[DFT-r2SCAN] amorphous gallium zinc oxide with an atomic Ga:Zn ratio of 1:1, O atom (bonded to 2 Ga and 1 Zn; 2.67 Å from the defect) (the higher in coupling of 2 such) at an O vacancy (charge 0; the missing O was bonded to 3 Ga; nearest metals Ga at 1.6 Å, Ga at 1.7 Å, Ga at 2.4 Å, Zn at 3.0 Å and Zn at 3.4 Å) (remark: such values missed their lab check; a learned potential made the glass): C_Q(¹⁷O) = 6.78 MHz, EFG asymmetry parameter η = 0.55
[HSE06 on r2SCAN geometries] amorphous gallium zinc oxide with an atomic Ga:Zn ratio of 5:1, O atom (bonded to 3 Ga at 1.86 to 1.92 Å), no defects, quench #7 (remark: such values missed their lab check; a learned potential made the glass): C_Q(¹⁷O) = 5.29 MHz
[LAK on r2SCAN geometries] amorphous In-Ga-Zn-O (In:Ga:Zn = 1:1:4), O atom (bonded to 1 In and 2 Zn; 3.32 Å from the defect) at an O vacancy holding one H (charge -1; as H on metal; the missing O was bonded to 1 In and 2 Zn; nearest metals Zn at 1.6 Å, Zn at 1.8 Å, In at 1.8 Å, In at 2.8 Å and Zn at 2.8 Å) (remark: such values missed their lab check; a learned potential made the glass; metals trap two of the electrons, and in HSE06 such forms are almost never as stable as charge +1; the sign means little, as η is near 1): C_Q(¹⁷O) = -3.51 MHz
[HSE06 on r2SCAN geometries] amorphous In-Ga-Zn-O (In:Ga:Zn = 3:2:1), O atom (bonded to 2 In and 1 Ga at 1.85 to 2.28 Å), no defects, quench #6 (remark: such values missed their lab check; a learned potential made the glass): C_Q(¹⁷O) = 5.39 MHz